DFT results

Q: What does PBEsol+D3(BJ) give for a sheet of TeO3?
A: The ionization potential is 9.20 eV.